Calculated properties

pristine RuAl(110), surface Ru atom (bonded to 6 Al and 4 Ru, and to O of the adsorbate; 0.1 Å above the adsorbate-free surface's top heavy atom) beside intact adsorbed H2O, coverage 1.00 per nm²
functional: r2SCAN+rVV10
minimum bond distance r_min(Ru–Al): 2.58 Å
longest Ru–Al bond length: 2.63 Å
minimum Ru–Ru bond length: 3.01 Å
longest Ru–Ru bond length: 3.04 Å
Ru–O bond length to the adsorbate: 2.30 Å